At the WC level, Cu2Pd3O8 in Imm2 (remark: doubtful: it includes the strain energy of another functional's geometry) shows an enthalpy of mixing ΔH_mix from the F-43m end members Cu5O8 and Pd5O8 of -54.67 meV per atom.